DFT results

Antisite disorder in Zr4Al3 (space group P6/mmm) (long-range order parameter 0.75, where 1 is ordered and 0 random) was studied in GGA-PBEsol, where its density of states at the Fermi level equals 0.75 states/(eV atom) and its per-atom energy increase over the pristine crystal equals 0.138 eV/atom.

A random distribution of Sn on the Mo sublattice of Mo (space group Im-3m) (N_defects/N_sites = 6.0/100) was studied in r²SCAN on PBEsol geometries, where its density of states at the Fermi level equals 0.53 states/(eV atom).

Within PBEsol on rescaled r²SCAN geometries, a freestanding (110) thin film (t = 1.31 nm) of Ru₂Al₃ (space group I4/mmm) (6-layer slab) is found to have a density of states at the Fermi level of 0.566 states/(eV atom).

Within r²SCAN on PBEsol geometries, a random distribution of Zn on the Si sublattice of NiSi (space group Pnma) (6.2 defects per 100 lattice sites, i.e. 12% of the Si sublattice) (remark: a cell changed shape, which a film might not allow) is found to have a density of states at the Fermi level of 0.24 states/(eV atom).

a-Rh₆₅Ti₃₅ (generated by melt quenching) was studied in r²SCAN on PBEsol geometries (remark: one sample is partly crystalline; a learned potential made the glass), where its N(EF) equals 0.63 states/(eV atom).

Within GGA-PBEsol, randomly placed Ti atoms on Al sites in RuAl (space group Pm-3m) (6.1 per 100 lattice sites, or 12% of the Al sites) is found to have a density of states at the Fermi level of 0.78 states/(eV atom).

Within RPBE on rescaled r²SCAN geometries, a freestanding (100) thin film (t = 0.67 nm) of NbP (space group I4₁md) (4-atomic-layer slab, ordered F adsorption on the top side at a coverage of 2.6 × 10¹⁴ atoms/cm²) is found to have an electronic density of states D(EF) per atom of the conducting material of 0.536 states/(eV atom).

A freestanding (111) thin film (t = 1.73 nm) of AuAl₂ (space group Fm-3m) (15 atomic planes, both surfaces ending in Al 0.87 Å above the adjacent Au plane as cut) was studied in RPBE on rescaled r²SCAN geometries, where its density of states at the Fermi level equals 0.432 states/(eV atom).

A random distribution of Ti on the Ir sublattice of Ir (space group Fm-3m) (N_defects/N_sites = 5.8/100) was studied in LDA on PBEsol geometries, where its density of states at the Fermi level equals 0.86 states/(eV atom).

Within PBEsol on rescaled r²SCAN geometries, an isolated [110] wire in vacuum, 0.58 nm in diameter, of Nb₃Al (space group Pm-3n) (11-atom Al₃Nb₈ repeat unit) (remark: partly reconstructed from the ideal cut; functionals differ widely on its moments) is found to have a density of states at the Fermi level of 1.04 states/(eV atom).

Atomic site-swapping disorder in PtAl₂ (space group Fm-3m) (LRO parameter 0.00, ordered = 1, random = 0) was studied in r²SCAN on PBEsol geometries (remark: the lattice partly rebuilt itself on relaxing; a cell changed shape, which a film might not allow), where its density of states at the Fermi level equals 0.27 states/(eV atom) and its per-atom energy increase over the pristine crystal equals 0.284 eV/atom.

A freestanding (110) thin film (t = 1.14 nm) of TiSi₂ (space group Cmcm) (20 atomic planes thick, silicon outermost on each side, initially 0.40 Å from the silicon plane beneath) was studied in PBEsol on rescaled r²SCAN geometries, where its density of states at the Fermi level equals 0.460 states/(eV atom).